Simulation summary

Formula & Space group & System & Functional & Remark & Result \\
\hline
NaLiB$_{2}$F$_{8}$ & Amm2 & -1% biaxial strain parallel to (010) & PET-MAD-S 1.6 (machine-learned potential) & - & mean atomic volume 11 Å³/atom \\
corundum-type Ti$_{2}$O$_{3}$ & R$\bar{3}$c & +2% biaxial strain parallel to (10$\bar{1}$0) & PW91 & doubtful & average DOS within approximately ±0.2 eV of the Fermi level 0.473 states/eV per atom \\
B2 CoAl & - & cell parameters taken from CoFe & r²SCAN & - & net magnetization 0.1 μB per atom \\
In$_{2}$GaAlSb$_{4}$ & P3m1 & - & MACE-MPA-0 (machine-learned potential) & - & lowest optical phonon frequency at Γ (imaginary shown as negative) 32.61 1/cm \\
Sb$_{4}$SeTe$_{5}$ & C2/m & uniaxial strain ∥ [100]: -1% & HSE06@PBE & doubtful: the step to a band edge, which was taken from another method's bands, may not hold here & computed bandgap energy 0.0 eV \\
MgZn$_{2}$O$_{3}$ & P3m1 & +0.75% biaxial strain parallel to (0001) & vdW-DF-cx & - & lowest optical phonon frequency at Γ (imaginary shown as negative) 87.74 1/cm \\
HfZr$_{4}$N$_{5}$ & I4/m & +3.6% biaxial strain parallel to (100) & SCAN & - & average DOS within approximately ±0.2 eV of the Fermi level 0.322 states/eV per atom \\
HfTiNb2N4 & P2/m & - & rev-vdW-DF2 & - & mean atomic volume 11 Å³/atom \\
Co$_{2}$NiSi$_{6}$ & P$\bar{3}$m1 & - & r²SCAN & - & average DOS within approximately ±0.2 eV of the Fermi level 0.219 states/eV per atom \\
full-Heusler Co$_{2}$FeAl & - & - & SCAN & doubtful: it includes the strain energy of another functional's geometry & ΔE relative to Cmcm -24.91 meV atom⁻¹ \\
CsRbCl8 & Pc & - & GGA-PBE & - & length of lattice vector a 9.405 Å; b-axis length 7.578 Å; ρ 2.444 g/cm3; mean nearest-neighbour distance 2.487 Å; angle β between the conventional lattice vectors a and c 112.1 °; min. Cs–1NN distance 3.497 Å \\
tetragonal K$_{2}$SnCl$_{6}$ & - & uniaxial strain ∥ [001]: +3% & r²SCAN & - & electron band mass 0.68 m_0 \\
CuNiAuZn & F-43m & - & PET-OMat-S (machine-learned potential) & without LO-TO splitting & top zone-centre optical mode 196 1/cm \\
LiScBiNbO$_{6}$ & Pm & - & GGA-PBEsol & - & formation energy per atom -2.5 eV/atom \\
TaNb$_{2}$WO$_{8}$ & P$\bar{1}$ & - & GGA-PBEsol & - & mean atomic volume 11 Å³/atom \\
HfTi$_{3}$O$_{8}$ & Cmmm & uniaxial strain ∥ [010]: -1.5% & HSEsol & - & computed bandgap energy 3.4 eV \\